Formula, Space group, Case, Method, Remark, Result, experimental value
CoNi2Pb, P4/mmm, -, v2-sregTM, -, net magnetization 0.31 μB/atom, -
HgMgSeTe, "P-4m2, No. 115", -, PBEsol, -, formation enthalpy -0.57 eV atom⁻¹, -
Sc5Ir4Pd, P4/mmm, -, HSE06, -, electronic DOS in a window of about ±0.2 eV centered on the Fermi energy 0.193 states/eV per atom, -
Cu₂TiSe₂Te, "Imm2, No. 44", -, PBEsol, -, V/N 22.7 Å3/atom, -
SiCl₃, "R-3, No. 148", -, HSE06+D3, -, single-crystal elastic constant C33 12.41 GPa; single-crystal elastic constant C44 1.10 GPa; Poisson's ratio (Hill) 0.286, -
Mo₄CrMn₃, "P4/mmm, No. 123", -, r²SCAN, doubtful, V/N 14.1 Å3/atom, -
ScAuGa, "C2/m, No. 12", -, r²SCAN, -, electronic DOS in a window of about ±0.2 eV centered on the Fermi energy 0.377 states/eV per atom; structural energy difference relative to the P-6m2 form 16.32 meV/atom, -
TaCoIrAl₅, "P1, No. 1", -, HSE06, doubtful: it includes the strain energy of another functional's geometry, formation enthalpy -0.37 eV atom⁻¹, -
Ge₂Si₃, "Imma, No. 74", -2% biaxial strain in the (010) plane, LAK, -, calculated band gap 0.61 eV, -
Ca₂ZnSn₂, "C2/m, No. 12", -, rVV10, doubtful: it includes the strain energy of another functional's geometry, formation enthalpy -0.53 eV atom⁻¹, -
Fe2Sb3, R-3c, +0.75% biaxial strain in the (0001) plane, r²SCAN+rVV10, doubtful, "mL (most magnetic element) 0.098 Bohr magnetons; strain energy 0.719 meV/atom; average in-plane normal stress (+ tensile, − compressive) 0.727 GPa", -
N, "P6₃/mmc, No. 194", -, MN15-L, -, median optical excitation energy 12.05 eV, -
La2Si2O7, P21, -, HSE06, doubtful: it includes the strain energy of another functional's geometry, formation enthalpy -3.15 eV atom⁻¹, -
In₂Sn, "Fm-3m, No. 225", on the lattice of In2Ge, SCAN, doubtful, electronic DOS in a window of about ±0.2 eV centered on the Fermi energy 0.185 states/eV per atom, -
14H-SiC, -, -, mBJ, -, calculated Eg (direct) 3.937 eV, "SiC (3C, F-43m): smallest direct gap 6.0 eV (298 K)"
La₂AlSi₂, "Immm, No. 71", on the lattice of Sc2AlSi2, r²SCAN, -, mean distance to the closest neighbouring atom 2.569 Å; average La-site bond length (15 nearest neighbors) 3.132 Å, -
Ti₂TaVN₂, "P4mm, No. 99", -, PBEsol, doubtful: two programs disagree under PBEsol, extinction coefficient at 589 nm 3.137; extinction coefficient at 193 nm 2.237, -
ZnMn₂SnO₆, "R3, No. 146", spins ferromagnetic, r²SCAN, -, average electron effective mass 0.77 m_0, -
Cu₄Zn₅, "I4/mmm, No. 139", -, r²SCAN, -, calculated band gap 0.00 eV, -
stannite Cu₂HgSnTe₄, -, +1.2% uniaxial strain along [001], SOGGA, -, V/N 29.2 Å3/atom, -
alpha-CF4, C2/c, at 2 GPa, rVV10, -, average electron effective mass 0.65 m_0, -
Co₂AgCu, "I-4m2, No. 119", -, SevenNet-l3i5 (machine-learned potential), -, bulk modulus 152 GPa, -
MgLaPd2, R-3m, -, LDA, -, electronic DOS in a window of about ±0.2 eV centered on the Fermi energy 0.469 states/eV per atom; mean Fermi speed 5.125 10⁵ m/s, -
Au6InSn, Fmmm, -, r²SCAN, -, unit-cell edge length a 7.375 Å; cell length b 7.380 Å; lattice parameter c 11.31 Å; crystallographic density Dx 15.28 g/cc; mean distance to the closest neighbouring atom 2.801 Å, -
CdZn₇S₇Se, "P3m1, No. 156", -, SCAN, -, median optical excitation energy 6.536 eV, -
VZnGa₂, "I-4m2, No. 119", +1.2% uniaxial strain along [001], vdW-DF3-opt2, -, electronic DOS in a window of about ±0.2 eV centered on the Fermi energy 0.478 states/eV per atom; mean Fermi speed 3.766 10⁵ m/s; strain energy 1.221 meV/atom; longitudinal stress in uniaxial tension (+) or compression (−) 2.284 GPa, -
K₂HgTiSe₄, "I-42m, No. 121", -, TPSS, -, V/N 28.2 Å3/atom, -
Sc₆RuTe₂, "P-62m, No. 189", -, r²SCAN, -, V/N 22.2 Å3/atom, -
Cu₃Al, "P6₃/mmc, No. 194", "-2.25% biaxial strain in the (10-10) plane, other dimensions held", r²SCAN, -, mean distance to the closest neighbouring atom 2.513 Å; d_min(Cu–first shell) 2.507 Å; maximum first-shell bond length around copper 2.583 Å, -
NiCu₃Al, "I4mm, No. 107", at 7.5 GPa, r²SCAN, -, (V − V0)/V0 -4.107 %, -
Hf₆WSi, "Pm-3, No. 200", -, PET-OMAD-S (machine-learned potential), -, V/N 19.4 Å3/atom, -
Sr3Sb2O8, R-3m, -, PBEsol, -, lowest zone-centre optic mode frequency (negative when imaginary) -113.1 cm⁻¹; ⟨ε∞⟩ 3.735; polarization-averaged long-wavelength refractive index 1.933; birefringence (ne − no) 0.015, -